Simulation summary

Task: estimate the r2SCAN with HSE06 band edges result for Mg on the Ca site in rock-salt burnt lime in Fm3̄m, #225.
Answer: unpaired electron count at charge +1 1 and unpaired electron count at charge 0 0.00

Task: estimate the r2SCAN with HSE06 band edges result for a P vacancy defect in Al₂AsP in P4̄m2, #115 (remark: further charges may be stable).
Answer: unpaired electron count at charge +3 0.00, unpaired electron count at charge +1 0.00, unpaired electron count at charge 0 1 and unpaired electron count at charge -1 0.00